* LaAu3As2 (space group C2/m): r2SCAN meta-GGA density of states within about 0.4 eV of the Fermi level 0.168 states/eV per atom
* IrGa4Al (space group I4/mcm), ε_biax = -2.4% in the (001) plane: optB88-vdW (remark: doubtful: the average over energy may be far from the value at the Fermi level itself, and can even change the other way) density of states within about 0.4 eV of the Fermi level 0.379 states/eV per atom